Calculated properties

| Compound | Method | Remark | Log10 of an upper bound on the high-pressure rate constant in s⁻¹ (200 °C) | Log10 of an upper bound on the high-pressure rate constant in s⁻¹ (300 °C) | Log10 of an upper bound on the high-pressure rate constant in s⁻¹ (400 °C) |
|---|---|---|---|---|---|
| gas-phase reaction SiHEt3 → SiEt3 + H | a collision-limit estimate on PBE0-D3(BJ) | not checked against measurements | -24.3 | -17.1 | -12.1 |
| gas-phase reaction Ga(OMe) → Ga + OMe | a collision-limit estimate on ωB97M-V//PBE0-D3(BJ) | not checked against measurements | -27.3 | -19.7 | -14.4 |
| gas-phase reaction AsCl → As + Cl | a collision-limit estimate on ωB97M-V//PBE0-D3(BJ) | not checked against measurements | -19.5 | -13.5 | -9.4 |
| the gas-phase reaction GaCl3(NH2Me) → GaCl3 + MeNH2 | a collision-limit estimate on ωB97M-V//PBE0-D3(BJ) | not checked against measurements | 1.9 | 4.7 | 6.7 |